{"formula": "Pd5V4", "case": "thin film exposing the (001) face, about 7 Å thick, with Ag for the outermost Pd", "xc": "r²SCAN", "remark": "doubtful: this method may have relaxed the cell to another structure than the given one", "work function [eV]": 4.03}
{"formula": "CdSn2O2Br2", "sg": "C2/m", "case": "sheet, 1 layer", "xc": "HSE12s", "ionization potential [eV]": 6.45}